Calculated properties

gas-phase reaction TiCp2Cl2 + H2O → TiCp2Cl(OH) + HCl by ωB97M(2)//PBE0-D3(BJ) (remark: not checked against measurements) -> reaction enthalpy at 298 K 48.4 kJ/mol
reduced-density amorphous InGaZnO4 (ρ = 5.53 g cm⁻³), O atom (bonded to 3 In; to 3 In and 1 Zn without the defect; 3.80 Å from the defect) at an O vacancy holding one H (charge -1; as H on metal; the missing O was bonded to 1 In and 2 Zn; nearest metals Zn at 1.2 Å, In at 1.9 Å, Zn at 2.1 Å, Ga at 3.1 Å and Zn at 3.7 Å) by LAK on r2SCAN geometries (remark: such values missed their lab check; a learned potential made the glass; metals trap two of the electrons, and in HSE06 such forms are almost never as stable as charge +1; includes a lasting rearrangement of the glass) -> quadrupole coupling C_Q of ¹⁷O 5.03 MHz
amorphous WO3 with 4.1 OH/nm² (model of the native oxide on W), tetrakis(dimethylamido)hafnium adsorbed on a full inhibitor layer of (dimethylamino)trimethylsilane (bound by SiMe3(NMe2) + H* → SiC3H9* + C2H7N; 2.7 per nm²), 1.46 nm² cell by r2SCAN+rVV10 (remark: one patch of a glass that a learned potential made) -> shortest distance from the molecule's H to an inhibitor's H 2.05 Å, height of the precursor's Hf above the undisturbed layer's top heavy atom 1.8 Å, net Bader charge of the adsorbed molecule 0.02 e
hydroxylated (-111)-oriented monoclinic HfO2 surface with 2.3 × 10¹⁴ terminal and 2.3 × 10¹⁴ bridging OH per cm², band of the rock of CH3 bonded to Si (mixed with the bend of OH bonded to two Hf; antisymmetric Si-C stretch of CH3 bonded to Si; the 2nd highest in wavenumber of 3 such; 2 modes per cell) at the reacting site after the step O-H* + SiMe3Cl → O-SiMe3* + HCl, 1.3 nm² cell by rev-vdW-DF2 (remark: not checked against measurements; the product may have lower forms) -> infrared intensity (per cell, field normal to the surface) 3.1 km/mol
TiCp adsorbed on Si-terminated TiSi(210) (axes b < c < a) by rev-vdW-DF2 -> shortest bond from adsorbate Ti to surface Si 2.43 Å, shortest bond from adsorbate Ti to surface Ti 2.94 Å, longest Ti-C bond length within the adsorbate 2.38 Å, longest C-C bond length within the adsorbate 1.44 Å
breaking of the Zr-O bond in a cluster model of ZrO2, Zr(OH)3-OZr(OH)3, by aqueous H2O2 along a pathway that preserves the latter's O-O bond, 3 further explicit waters, etchant at 1 mol/L, a path on which the metal first binds the new group by LC-ωPBE-D3(BJ)/SMD//B3LYP-D4 (remark: this method missed its lab check; the metal has fewer neighbors than in many solids, so may react far more easily than its film; the metal may hold too few waters; ωB97M-V's barriers on metals are below measured ones; forms with a further bridge, which can be much lower, were left out) -> Gibbs energy barrier at 25 °C (largest rise from the reactants or any minimum reached first) 61.1 kJ/mol, log10 of the Eyring rate per bond in s⁻¹ (25 °C, 1 mol/L of etchant) 2.1
the gas-phase ligand exchange Si(CH3)4 + AlH3 → SiH(CH3)3 + AlH2(CH3) by transition-state theory with Eckart tunneling on r2SCAN-D4//ωB97X-D3(BJ) (remark: not checked against measurements) -> log10 of the rate constant in cm³ molecule⁻¹ s⁻¹ (100 °C, high-pressure limit) -24.3, log10 of the rate constant in cm³ molecule⁻¹ s⁻¹ (200 °C, high-pressure limit) -22.0, log10 of the rate constant in cm³ molecule⁻¹ s⁻¹ (300 °C, high-pressure limit) -20.5, log10 of the rate constant in cm³ molecule⁻¹ s⁻¹ (400 °C, high-pressure limit) -19.5
clean (110) facet of Mo, MoCl5 adsorbed on a full inhibitor layer of aniline (bound by aniline → C6H6N* + ½ H2; 2.6 per nm²), 1.54 nm² cell by transition-state theory on rev-vdW-DF2//r2SCAN+rVV10 (remark: not checked against measurements; each molecule is taken to wait as the bound ion; the adsorbed precursor is ionized, so this holds only at about one per cell; with estimated vibrations) -> Arrhenius activation energy of molecular desorption (400 °C) 1.70 eV, log10 of the rate constant of molecular desorption in s⁻¹ (250 °C) 0.5, log10 of the rate constant of molecular desorption in s⁻¹ (400 °C) 4.1, log10 of the rate constant of molecular desorption in s⁻¹ (550 °C) 6.4
gaseous TaOF2, name: difluorooxotantalum by PBE0-D3(BJ)//ωB97X-D3(BJ) (remark: not checked against measurements) -> vertical ionization energy 9.59 eV, adiabatic ionization energy 9.00 eV, vertical electron affinity 1.70 eV, adiabatic electron affinity 1.70 eV, anion vertical detachment energy 1.80 eV
otherwise H-terminated 4H-SiC(0001), reaction CH3* → CH2* + H* (decomposition of an adsorbed fragment; the group's H moves to a surface Si atom that is two bonds from its site) at two neighbouring top atoms (Si-CH3 and bare Si), 0.98 nm² cell by transition-state theory on RPBE//r2SCAN+rVV10 (remark: r2SCAN+rVV10 missed its lab check on barriers) -> log10 of the rate constant of crossing the barrier in s⁻¹ (1100 °C) 8.4, log10 of the rate constant of crossing the barrier in s⁻¹ (1350 °C) 9.1, log10 of the rate constant of crossing the barrier in s⁻¹ (1600 °C) 9.6
amorphous Si3N4 with 4.3×10¹⁴ cm⁻² NH2 and 4.3×10¹⁴ cm⁻² NH, acetylacetone (enol) adsorbed, 1.16 nm² cell by HSE06-D3(BJ)//r2SCAN+rVV10 (remark: not checked against measurements; one patch of a glass that a learned potential made; the slab has a lower form) -> molecular adsorption energy (negative if bound) -0.76 eV
dried amorphous SiO2 substrate with exposed, strained silicon sites and 1.4 × 10¹⁴ free OH groups per cm², C atom (bonded to O and 2 C; one of 2 alike) of intact adsorbed acetylacetone (enol), coverage 0.69 per nm² by r2SCAN ΔSCF on r2SCAN+rVV10 geometries (remark: its lab check passed, but had no case like this; one small patch, and a learned potential made the glass; the surface is metastable, as it has a lower form; at best metastable, as a reacted form is lower; less sure, as electrons probably drifted into a level that the hole pulls down) -> core-level C 1s binding energy (from the vacuum level of the adsorbate-free surface, calibrated to one measured line) 293.83 eV
Si4O5N2 layer on the (001) surface of silicon, Si atom (bonded to 1 O at 1.61 Å, 1 N at 2.02 Å and 2 Si at 2.39 to 2.54 Å; 3.9 Å from the defect's centre; 0.5 Å into the amorphous Si4O5N2 from the interface) at a Si vacancy (charge 0; 1.8 Å into the Si from the interface) in a stack by HSE06 ΔSCF (remark: atoms' shifts narrowly missed their lab check; one small model of the interface; atoms move off their sites; the frozen core made Si's shifts 12% too large in test molecules) -> core-level Si 2p binding-energy shift (relative to the same atom without the defect) 0.63 eV
Ti(HBr)NBr2 adsorbed on TiN(100) exposing both N and Ti atoms by RPBE//rev-vdW-DF2 (remark: the same calculation in rev-vdW-DF2 missed its lab check; a bond is so stretched that an adsorbate may be little more than its pieces; some starts fell apart, so it may be short-lived) -> formation energy (against Ti(s), HBr(g), NH3(g) and H2(g)) -3.42 eV
Si52N56H16 supercell representing Si-rich amorphous SiN:H with 13 at% H, reaction Si-N + H2 → Si-H + H-N of one molecule with one Si-N bond, at one 1.79 Å bond picked for a low transition state, with the attacked Si bonded to 2 N and 2 Si, and the leaving N to 3 Si at angles of 112° and 115° to the bond by PBE0-D3(BJ) on r2SCAN+rVV10 geometries (remark: the same calculation in r2SCAN+rVV10 missed its lab check on reaction energies; the glass is a bond-switching model; the attacked bond doesn't fully break) -> reaction energy (from the free gas and the empty glass, negative if favourable) 0.45 eV
La + Lu system (two neutral atoms in free space), lowest electronic state found, classical scattering by the repulsive part of the potential, La striking Lu at rest, by laboratory energy by scalar-relativistic r2SCAN (remark: not checked against measurements) -> nuclear stopping cross section (at 179 eV) 493 eV Å², nuclear stopping cross section (at 538 eV) 963 eV Å², nuclear stopping cross section (at 1794 eV) 1850 eV Å², nuclear stopping cross section (at 5382 eV) 3150 eV Å²
layered Ruddlesden-Popper perovskite Ca3Ti2O7, (001) film at 0% biaxial strain, space group Cmc21, the ideal Ruddlesden-Popper cell's axes a ≤ b, single domain at 0 K and fixed strain by r2SCAN+rVV10 with PBEsol's Born charges and ε∞ (remark: this method missed its lab check; the cell is polar, so this may be a frozen ferroelectric's response) -> permittivity between fields of ±1 MV/cm (normal to the film) 25.9, polarization induced by 1 MV/cm (normal to the film) 2.21 μC/cm², energy density stored at 1 MV/cm (normal to the film) 1.11 J/cm³
gaseous BCl2Br⁻, doublet, anion of: bromodichloroborane by ωB97X-D3(BJ) -> harmonic wavenumber (mode 1 of 6 in ascending order) 181 cm-1, harmonic wavenumber (mode 2 of 6 in ascending order) 187 cm-1, harmonic wavenumber (mode 3 of 6 in ascending order) 290 cm-1, harmonic wavenumber (mode 4 of 6 in ascending order) 472 cm-1, harmonic wavenumber (mode 5 of 6 in ascending order) 661 cm-1, harmonic wavenumber (mode 6 of 6 in ascending order) 727 cm-1
*CH3CH2CH2CH2 → *CH3CH2CH2CH + *H on the Al/Ni-terminated NiAl(110) facet by rev-vdW-DF2 (remark: not checked against measurements) -> reaction energy (each species adsorbed separately) 0.29 eV
gas-phase ion-pair formation e⁻ + CrO2H(OiPr) → Cr(O)H(OiPr)⁺ + O⁻ + e⁻ by PBE0-D3(BJ)//ωB97X-D3(BJ) (remark: not checked against measurements; the double hybrid and the other functionals disagree) -> thermochemical threshold energy at 0 K 11.89 eV
reaction [Hf(OH)4(H2O)2] + C3H4O4 ⇌ [Hf(C3H2O4)(OH)2(H2O)3] + H2O in aqueous solution, ligand, in any protonation state: malonate by DLPNO-CCSD(T)/CBS//B3LYP-D4 plus ωB97M-V/SMD solvation with no outer waters (remark: not checked against measurements, and ωB97M-V/SMD's mean absolute error on binding constants is 8.1 log units) -> log10 of the equilibrium constant at 25 °C 8.7
CH2CHC adsorption on Ru/Si-terminated CsCl-type RuSi(110) by RPBE//rev-vdW-DF2 (remark: the same calculation in rev-vdW-DF2 missed its lab check) -> formation energy (against CH4(g) and H2(g)) 4.44 eV
Ir [Fm-3m, #225], interstitial N paired with Al substituting for Ir, 108-site supercell by r2SCAN -> Al-N distance (in the most stable configuration found) 1.79 Å
GaAs [F-43m, #216], primary As recoil, bonded to 4 Ga, 144-atom cell at 0 K, kicked along [0.75 0.4 1], 54° from pointing at a bonded neighbour, on a line that passes 1.3 Å from the As atom 3.8 Å ahead by r2SCAN molecular dynamics (remark: not checked against measurements; from the kinematics of one head-on collision with a free atom) -> minimum H ion energy to give the threshold recoil (for any lasting damage) 261 eV, minimum He ion energy to give the threshold recoil (for any lasting damage) 71.1 eV, minimum B ion energy to give the threshold recoil (for any lasting damage) 31.1 eV, minimum F ion energy to give the threshold recoil (for any lasting damage) 21.2 eV, minimum Ar ion energy to give the threshold recoil (for any lasting damage) 15.1 eV, minimum As ion energy to give the threshold recoil (for any lasting damage) 13.7 eV